Computed values

We ran PBEsol on a neutral Na-on-Bi antisite in NaBi [P4/mmm] (32-atom cell) and found that its DOS near E_F (about ±0.4 eV) is 0.386 states/eV per atom.